First-principles data

Formula; Space group; System; Functional; Result
MnFe5Co6; Immm; neutral Fe vacancy (site 2 of 3), 24-atom cell; DFT-r2SCAN; "DOS within ~0.4 eV of EF 0.422 states/eV per atom; spin polarization near EF -37.53 %; total spin moment per cell 52.94 Bohr magnetons; highest spin magnetic moment among all atomic sites 3.390 Bohr magnetons"
BaSr4Ca4; I4/mmm; K substituting for Sr, 1 in 12; r2SCAN+SOC; DOS within ~0.4 eV of EF 1.195 states/eV per atom
tetragonal Au3Cr; I4/mmm, no. 139; neutral chromium vacancy (V_Cr), 32-atom cell; DFT-r2SCAN; "DOS within ~0.4 eV of EF 0.302 states/eV per atom; spin polarization near EF -2.24 %; total spin moment per cell 4.675 Bohr magnetons; highest spin magnetic moment among all atomic sites 3.991 Bohr magnetons"
TaSe2; P-6m2; Re substituting for Ta (site 3 of 3), 1 in 12; HSE06+D3(BJ); DOS within ~0.4 eV of EF 0.493 states/eV per atom